Crystal & Symmetry & Method & Calculated bandgap [eV] \\
\hline
ZrAs2O6F2 & P-3m1 & AK13 & 4.78 \\